Calculated properties

Q: What does SG4 give for the (100) Hf$_{4}$TiC$_{5}$ surface [I4/m, no. 87] (14.4 Å film) (remark: doubtful)?
A: The DOS within ~0.2 eV of E$_{F}$ is 0.144 states/eV per atom.

Task: estimate the HSE result for the (11$\bar{2}$0) CaYPt$_{4}$In$_{2}$ surface [P$\bar{6}$m2, no. 187] (11.3 Å film) (remark: doubtful).
Answer: DOS within ~0.2 eV of E$_{F}$ 0.318 states/eV per atom

Q: What does r²SCAN give for a slab cut parallel to the (010) plane of Cu$_{3}$GeO$_{4}$ (about 11 Å thick (on the ordered crystal's own axes))?
A: The DOS within ~0.2 eV of E$_{F}$ is 0.327 states/eV per atom, the spin polarisation near the Fermi level is -97.30 % and the maximum site-projected spin moment is 0.374 μ_B.

Q: What does OFR2 give for hcp Ca?
A: The DOS within ~0.2 eV of E$_{F}$ is 1.276 states/eV per atom and the ⟨v$_{F}$⟩ is 3.721 10⁵ m/s.

Q: What does r²SCAN give for Rb$_{3}$O$_{4}$F [I4/mmm, no. 139]?
A: The DOS within ~0.2 eV of E$_{F}$ is 1.441 states/eV per atom.

Measurements on DyPd2Sn (Fm-3m) find an ordered moment of 6.7 μB (L2_1 (Heusler), for Dy).
Task: estimate the GGA-PBEsol result for Heusler DyPd2Sn.
Answer: DOS within ~0.2 eV of E$_{F}$ 2.382 states/eV per atom, ⟨v$_{F}$⟩ 1.198 10⁵ m/s, spin polarisation near the Fermi level -79.33 % and maximum site-projected spin moment 4.751 μ_B

Q: What does HSE give for a (110) film of FeSi (about 14 Å thick, with Os for the outermost Fe)?
A: The DOS within ~0.2 eV of E$_{F}$ is 0.175 states/eV per atom.

Q: What does GGA-PBEsol give for the (100) GdPd$_{2}$Si surface [Pnma, no. 62] (3.7 Å film)?
A: The DOS within ~0.2 eV of E$_{F}$ is 1.391 states/eV per atom, the spin polarisation near the Fermi level is -51.19 % and the maximum site-projected spin moment is 6.909 μ_B.

Task: estimate the AM05 result for the (001) surface of LaFeAl4 [Pmma] (20.7 Å film).
Answer: DOS within ~0.2 eV of E$_{F}$ 0.640 states/eV per atom

Q: What does vdW-DF2 give for the (10-10) surface of Mg3Y3PdCu2 [P-62m] (12.8 Å film)?
A: The DOS within ~0.2 eV of E$_{F}$ is 0.978 states/eV per atom.

Task: estimate the HSE result for the (110) NbRu$_{5}$Si$_{4}$ surface [P4/mmm, no. 123] (8.2 Å film).
Answer: DOS within ~0.2 eV of E$_{F}$ 0.313 states/eV per atom

Q: What does r²SCAN give for a slab cut parallel to the (001) plane of RuInO$_{4}$ (about 8 Å thick (on the ordered crystal's own axes), with S for the outermost O)?
A: The DOS within ~0.2 eV of E$_{F}$ is 0.387 states/eV per atom, the spin polarisation near the Fermi level is -23.73 % and the maximum site-projected spin moment is 0.607 μ_B.